Simulation summary

When substitutional In on the Ge site at the Lomer dislocation core in Ge (space group Fd-3m, cubic) (Burgers vector 1/2⟨110⟩, line along ⟨110⟩, glide plane (001), core structure: 5/7 ring, one defect per 16.1 Å of line) is calculated with r2SCAN (remark: the crystal between the cell's cores is strongly sheared), the shortest interatomic distance from In in the bulk crystal (charge state -1) is 2.56 Å and the Löwdin charge of In in the bulk, charge state -1 is 0.05 e.
We ran PBEsol on substitutional In (Au site) at the 1/2⟨110⟩ dislocation of 60° character in Au (space group Fm-3m, cubic) (b = 1/2⟨110⟩, ξ ∥ ⟨110⟩, (111) glide plane, defect repeated periodically every 8.7 Å along the line) and found that its distance between In and its closest neighboring atom in the bulk is 2.89 Å and its Löwdin charge of In in the bulk is -1.05 e.